Calculated properties

## RuIrAgCu [P3m1]
r2SCAN results
θD from elastic constants: 339.4 K

## hcp Y [P63/mmc]
PBEsol results
θD from elastic constants: 249.2 K
lab value: Debye temperature = 256 K (calorimetric)